Calculated properties

* Nb4NiSi (space group #124), (101)-oriented surface, treated as non-magnetic: r²SCAN work function φ 4.04 eV
* Hf2Sb3Te (space group #58), (010)-oriented surface: r²SCAN+rVV10 work function φ 4.33 eV
* AuOY3 (space group #62), (121)-oriented surface: r²SCAN+rVV10 work function φ 2.78 eV
* η-diiron carbide, (110)-oriented surface: r²SCAN work function φ 4.15 eV
* GaSc4Zn3 (space group #166), (10-10)-oriented surface: r²SCAN work function φ 3.60 eV
* Pt3Sc2Ti (space group #71), (114)-oriented surface: r²SCAN work function φ 3.85 eV
* HoPt4 (space group #74), (105)-oriented surface: r²SCAN work function φ 4.68 eV
* DyRu2Si2 (space group #139), (001)-oriented surface: r²SCAN work function φ 2.49 eV